Calculated properties

formula	space group	case	theory	remark	result
abstraction Ga(CH3)3(g) + Br(g) → Ga(CH2)(CH3)2(g) + HBr(g)	-	-	PW6B95-D3(BJ)//ωB97X-D3(BJ)	-	heat of reaction ΔH at 298 K 52.1 kJ/mol
aqueous cleavage of the Si-O bond of Si((CH2)3NH2)(OH)2-OSiH3 (a cluster model of a low-k film or a silane's monolayer) by water (helped by H3PO4)	-	3 added explicit waters, c(etchant) = 1 mol/L, along the associative path	ωB97M-V/C-PCM//B3LYP-D4	this method missed its lab check; the change with temperature is unreliable	common logarithm of the transition-state theory (TST) rate per bond per second in 1 molar etchant at 80 °C 2.5; common logarithm of the transition-state theory (TST) rate per bond per second in 1 molar etchant at 160 °C 4.3
a shorted capacitor of wurtzite Al0.67Sc0.33N (0001) between Pt(111) electrodes	-	8 cation planes thick, ordered alloy with zigzag chains of the rarer cation, fcc Pt strained to fit the film, abrupt single-domain model, with Ru in place of the metal of the electrode's first plane at its top interface, at the bottom electrode	r2SCAN+rVV10	this method missed its lab check; an electrode reconstructed; includes any change in the interface's bonding	ΔΦB for electrons (P away from electrode − P toward electrode) -0.42 eV; screening length λ_eff -0.017 Å
atomic I adsorbed on Ir(111) precovered with 13.6 F per nm²	-	1.03 nm² cell	rev-vdW-DF2	this method missed its lab check on clean surfaces	adsorption energy (negative values indicate binding) -2.82 eV; weakening of adsorption relative to the clean surface (positive if weaker) 0.31 eV
amorphous indium gallium oxide with an atomic In:Ga ratio of 1:1	-	O atom (bonded to 2 In and 1 Ga at 1.86 to 2.18 Å), melt-quench model no. 8, without defects	r2SCAN with semicore states	such values missed their lab check; a learned potential made the glass	electric quadrupole coupling constant C_Q of the O-17 nucleus 5.41 MHz
gaseous W(CO)4(OH2)	-	name: aquatetracarbonyltungsten	binary-encounter-Bethe (BEB) theory on G0W0 levels//ωB97X-D3(BJ)	not checked against measurements	total cross section for ionization by electron impact at 8 eV 0.295 Å²; total cross section for ionization by electron impact at 10 eV 1.58 Å²; total cross section for ionization by electron impact at 12 eV 2.74 Å²; total cross section for ionization by electron impact at 15 eV 4.39 Å²; total cross section for ionization by electron impact at 20 eV 8.61 Å²; total cross section for ionization by electron impact at 30 eV 15.0 Å²
rhombohedral LaAlO3	R-3c	vacancy of O, net spin 0 μB at charge +2 and 1 μB at charge +1	DFT (r2SCAN)	this method missed its lab check	(2+/1+) defect level above the top of the valence band 2.74 eV; (2+/1+) defect level below the bottom of the conduction band 1.65 eV
bilayer of GaSe-type In2SSe (S-In-In-Se from the bottom) with its upper layer shifted 5/6 of the cell's long diagonal from AbbA AbbA stacking	-	sites lettered from the bottom, anions in capitals, AbbA BccB is at 1/3	r2SCAN+rVV10	not checked against measurements	E − E(AbbA BccB) 55.02 meV per unit cell; perpendicular distance between facing atomic planes of neighbouring layers 3.501 Å; dipole potential step (upper vacuum relative to lower vacuum) 350.7 mV
HfCl3F + HF → HfCl2F2 + HCl (gas-phase protonolysis)	-	-	CCSD(T)//ωB97X-D3(BJ)	the same calculation in ωB97M-V missed its lab check on activation energies; its basis overbinds saddles with such heavy atoms, so the barrier is probably too low	activation enthalpy ΔH‡ at 298 K for the singlet pathway from isolated reactants -3.1 kJ/mol
C	Fd-3m	interstitial Zn, charge -1, 1 unpaired electron	PBEsol (partly with r2SCAN force constants) + T-matrix	not checked against measurements; leaves out scattering by the defect's spin or reorientation; from a small supercell, whose images affect the defect strongly	lowest resonance frequency in phonon scattering from the phase shifts, including broad resonances 6.8 THz
a-In–Ga–Zn–O with cation ratio In:Ga:Zn = 5:1:6	-	O atom (bonded to 2 In, 1 Ga and 2 Zn; to 1 In, 1 Ga and 2 Zn without the defect; 2.61 Å from the defect) at interstitial H (charge +1; as a hydroxyl; nearest metals Zn at 2.4 Å, Ga at 2.5 Å, In at 2.7 Å, In at 2.7 Å and In at 3.0 Å)	HSE06 on r2SCAN geometries	such values missed their lab check; a learned potential made the glass; includes a lasting rearrangement of the glass	electric quadrupole coupling constant C_Q of the O-17 nucleus -2.33 MHz
GaAs:Hg (F-43m, [Hg] = 1.4×10²¹ cm⁻³, 6.25% of the Ga sublattice)	-	periodic charge-neutral doping, pristine r2SCAN lattice constants, SOC not included	DFT (r2SCAN)	the same calculation in HSE06 missed its lab check	calculated change in the gap between the host-like VBM and CBM on doping -0.138 eV
an O vacancy with added 2 H near the interface of amorphous Al2O3 on SnO(001)	-	2.7 Å into the SnO from interface 1	HSE06+D3(BJ)	one site in one model; the passivant doesn't stay bonded at the defect	net spin moment, q = +4 0.00 μB
cubic gallium arsenide	-	Pd incorporated on the Ga sublattice (Pd_Ga), total magnetic moment 2 μB for q = -1 and 1 μB for q = -2	HISS	the spin is unsure; such barriers missed their lab check, and real ones can be far lower	Marcus-theory energy barrier to electron capture, initial charge -1 0.17 eV; non-radiative hole-capture barrier by Marcus theory, starting from charge state -2 1.84 eV
gaseous Ni(OMe)2	-	name: dimethoxonickel	G0W0@ωB97X-D3(BJ)//ωB97X-D3(BJ)	not checked against measurements	EB of occupied level 1 (numbered from the HOMO, degenerate levels grouped) 9.7 eV; EB of occupied level 2 (numbered from the HOMO, degenerate levels grouped) 9.9 eV; EB of occupied level 3 (numbered from the HOMO, degenerate levels grouped) 10.1 eV; EB of occupied level 4 (numbered from the HOMO, degenerate levels grouped) 10.5 eV; EB of occupied level 5 (numbered from the HOMO, degenerate levels grouped) 10.6 eV; EB of occupied level 6 (numbered from the HOMO, degenerate levels grouped) 10.6 eV
MgZnO2	Pmc21	interstitial Ar, an ordered alloy	DFT (r2SCAN)	the guest may have taken a host atom's site	distance between Ar and its nearest neighbor Mg in the +2 charge state 2.58 Å
initially clean TiN(100) surface with H added to a coverage of 8.4 × 10¹⁴ cm⁻²	-	recoil ejection of TiH from the surface, centre-of-mass kick of 8.8 eV on TiH along the outward normal, anchored by 4 Ti-N and 1 Ti-H bonds, Ti lying 2.78 Å under the highest atom, 0.71 nm² cell, 0 K, one trajectory	r2SCAN molecular dynamics	-	kinetic energy of TiH along the surface normal at t = 8.8 fs 7.91 eV; kinetic energy of TiH along the surface normal at t = 19.1 fs 6.14 eV; kinetic energy of TiH along the surface normal at t = 29.49 fs 4.40 eV; kinetic energy of TiH along the surface normal at t = 42.99 fs 2.70 eV; kinetic energy of TiH along the surface normal at t = 60.99 fs 1.62 eV; kinetic energy of TiH along the surface normal at t = 81.99 fs 1.08 eV
zirconium nitride	Fm-3m, no. 225	molybdenum atoms randomly occupying zirconium lattice sites, c = 12.0/100 per lattice site, or 24% relative to Zr sites only	r2SCAN on PBEsol geometries	-	g(EF), electronic density of states per atom at the Fermi level 0.24 states/(eV atom)
polar Pca2_1 Hf0.5Zr0.5O2(001) slab between the Ti faces of two TiN(111) electrodes shorted together	-	8 cation planes thick, ordered alloy, rock-salt TiN strained to fit the film, abrupt single-domain model, polarization counted from cubic fluorite, with Mo in place of the metal of the electrode's first plane at its top interface, polarized away from the top interface, at the interface that the polarization points toward	r2SCAN+rVV10	not checked against measurements; the film became distorted at an interface; the film reconstructed here	number of contacts per unit area between film Zr and electrode Ti atoms 13.9 per nm²; minimum distance between Zr in the film and Ti in the electrode 2.87 Å; average Zr–Ti contact length (Zr in the film, Ti in the electrode) 3.38 Å
tantalum diffusion along the Σ5 (210)[001] symmetric tilt grain boundary in fcc rhodium	-	-	RPBE	the same calculation in r2SCAN missed its lab check	Arrhenius activation energy for diffusion along [001], including any point-defect formation term 2.05 eV; Arrhenius activation energy for diffusion along [1-20], including any point-defect formation term 2.26 eV; activation energy difference relative to bulk diffusion, along the easiest direction -1.40 eV; ΔQ + E_seg for the direction of lowest activation energy, with ΔQ = Qgb − Q_bulk -1.49 eV
pristine Cu(111)	-	Mo atom (bonded to 4 N) of intact adsorbed Mo(NtBu)2(NMe2)2, adsorbed at a surface density of 0.67 × 10¹⁴ per cm²	PBEsol ΔSCF on r2SCAN+rVV10 geometries	its lab check passed, but had no case like this; its calibration, in a metal, may not carry over; less sure for a transition metal in a compound	binding energy of the Mo 3d5/2 photoemission line (zero at the Fermi level, calibrated using one measured line) 229.61 eV
reaction Ru(Me-amd)2(CO)2(g) + 1/2 O2(g) → Ru(s) + 2 CH3NC(CH3)NCH2(g) + 2 CO(g) + H2O(g)	-	Me-amd: N,N'-dimethylacetamidinate	r2SCAN+rVV10//rev-vdW-DF2	this method missed its lab check, putting depositions too far uphill	ΔE_elec of reaction 2.57 eV; reaction Gibbs energy at 200 °C with all gaseous species at partial pressures of 1 bar -0.26 eV; reaction Gibbs energy at 300 °C with all gaseous species at partial pressures of 1 bar -0.79 eV; reaction Gibbs energy at 400 °C with all gaseous species at partial pressures of 1 bar -1.31 eV
monoclinic HfO2	P21/c	interstitial Fe, net spin 4 μB at charge +2 and 3 μB at charge +1	HISS	such barriers missed their lab check, and real ones can be far lower	classical electron capture barrier at charge +2 from the configuration coordinate diagram 0.61 eV; Marcus-theory energy barrier to electron capture, initial charge +2 0.54 eV
diamond cubic silicon	-	Cr–Au complex (Cr_i–Au_Si), total magnetic moment 2 μB for q = +1 and 3 μB for q = 0	HISS	may be a broken-symmetry spin state; such values missed their lab check	vertical photoluminescence energy for electron capture at charge +1 0.96 eV; vertical optical transition energy for electron ionization at q = 0 1.15 eV; vertical emission energy for radiative hole capture at charge state 0 0.27 eV; vertical valence-band-to-defect transition energy, initial charge +1 0.46 eV